First-principles data

DFT-r2SCAN predicts that fluorite-type NbH2 [Fm-3m] has an ε′(633 nm) of -0.46 and an imaginary relative permittivity (2nk) at 633 nm of 14.